Computed values

LiNbO3-type ZnGeO3 (space group R3c), Hf substituting for Zn, 1 in 8 | DFT-HSE06 | calculated maximum gap around the Fermi energy 3.266 eV | calculated energy gap between occupied and unoccupied states 3.266 eV
trigonal KInBr₃ (space group P-3), Ga_In (site 2 of 2), 1 in every 8 substituted | DFT-HSE06 | calculated maximum gap around the Fermi energy 3.459 eV | calculated energy gap between occupied and unoccupied states 3.459 eV
Ge2N2O (space group Cmc21), Re substituting for Ge, 8.33% Re | B3LYP | calculated maximum gap around the Fermi energy 2.151 eV | calculated energy gap between occupied and unoccupied states 2.069 eV | net spin magnetization integrated over the cell 1 μB | largest local magnetic moment (spin contribution) 0.445 μB
tetragonal palladium tetrafluoride (PdF₄) (space group I4₁md) | DFT-HSE06 | calculated maximum gap around the Fermi energy 3.088 eV | calculated energy gap between occupied and unoccupied states 3.088 eV
calcium carbonate-IIIb, V_C⁰ (site 2 of 2), 40-atom supercell | DFT-HSE06 | calculated maximum gap around the Fermi energy 5.310 eV | calculated energy gap between occupied and unoccupied states 5.310 eV
orthorhombic red lead (Pb₃O₄) (space group Pbam), Ru_Pb (site 2 of 2), 1 in every 12 substituted | DD-r²SCANH | calculated maximum gap around the Fermi energy 1.615 eV | calculated energy gap between occupied and unoccupied states 1.615 eV; vs measured: undoped Pb3O4 (red lead, P42/mbc): band gap 2.14 eV
trigonal SrZrTeO₆ (space group P312), Ti_Zr, 1 in every 6 substituted | HISS | calculated maximum gap around the Fermi energy 5.593 eV | calculated energy gap between occupied and unoccupied states 5.593 eV
monoclinic iodine (I) (space group C2), Cl_I (site 3 of 4), 1 in every 24 substituted | rVV10 | calculated maximum gap around the Fermi energy 0.772 eV | calculated energy gap between occupied and unoccupied states 0.772 eV; vs measured: undoped I (Cmce): band gap 1.25 eV (bulk crystalline iodine)
orthorhombic BaYAgSSe₂ (space group Cmcm), Y_Ag⁰, 36-atom supercell | optPBE-vdW (remark: doubtful: the moment doesn't fit the electron count, so bands are partly filled on this k-mesh) | calculated maximum gap around the Fermi energy 1.544 eV | calculated energy gap between occupied and unoccupied states 0.000 eV
monoclinic Gd₅Se₂O₁₀Br₃ (space group C2/m) | DFT-HSE06 | calculated maximum gap around the Fermi energy 4.910 eV | calculated energy gap between occupied and unoccupied states 4.910 eV | largest local magnetic moment (spin contribution) 6.846 μB
wolframite InTaO4 (space group P2/c), Ni substituting for Ta, 1 in 4 | r²SCANh | calculated maximum gap around the Fermi energy 2.252 eV | calculated energy gap between occupied and unoccupied states 0.514 eV | net spin magnetization integrated over the cell 1 μB | largest local magnetic moment (spin contribution) 0.421 μB
PbCdI4 (space group C2/m) | DD-RSH-CAM | calculated maximum gap around the Fermi energy 3.441 eV | calculated energy gap between occupied and unoccupied states 3.441 eV
β′-MoO3 (space group P21/c), In substituting for Mo (site 1 of 2), 1 in 8 | DFT-PBEsol | calculated maximum gap around the Fermi energy 0.974 eV | calculated energy gap between occupied and unoccupied states 0.000 eV; vs measured: undoped MoO3 (Pnma): optical gap 3.05 eV (direct edge, optical spectra)
rock-salt lead selenide (space group Fm-3m), P_Pb, 1 in every 16 substituted | AM05 | calculated maximum gap around the Fermi energy 0.572 eV | calculated energy gap between occupied and unoccupied states 0.000 eV; vs measured: undoped PbSe (NaCl type, Fm-3m): band gap 0.26 eV (at L)
rhombohedral SrMgC₂O₆ (space group R-3) | evGW0@PBEsol | calculated maximum gap around the Fermi energy 8.583 eV | calculated energy gap between occupied and unoccupied states 8.583 eV
MgSeO3 (space group Pnma), P substituting for O (site 2 of 2), 1 in 24 | DFT-HSE06 | calculated maximum gap around the Fermi energy 1.979 eV | calculated energy gap between occupied and unoccupied states 1.940 eV | net spin magnetization integrated over the cell 1 μB | largest local magnetic moment (spin contribution) 0.343 μB